Calculated properties

| Crystal | System | Theory | Remark | Rate coefficient for ionization by electron impact (Maxwell–Boltzmann distribution, k_BT_e = 2 eV) [m³/s] | Rate coefficient for ionization by electron impact (Maxwell–Boltzmann distribution, k_BT_e = 3 eV) [m³/s] | Rate coefficient for ionization by electron impact (Maxwell–Boltzmann distribution, k_BT_e = 5 eV) [m³/s] | Rate coefficient for ionization by electron impact (Maxwell–Boltzmann distribution, k_BT_e = 10 eV) [m³/s] |
|---|---|---|---|---|---|---|---|
| gaseous TiCp(OH) | name: (cyclopentadienyl)(hydroxo)titanium | binary-encounter-Bethe (BEB) theory on Hartree-Fock orbitals with an ωB97M-V threshold | not checked against measurements; Hartree-Fock's electronic state may differ from DFT's | 9.8e-16 | 5.3e-15 | 2.7e-14 | 1.2e-13 |
| gaseous SiMe2Br2 | name: dibromodimethylsilane | binary-encounter-Bethe (BEB) theory on Hartree-Fock orbitals with an ωB97M-V threshold | not checked against measurements | 3.6e-16 | 3.2e-15 | 2.2e-14 | 1.2e-13 |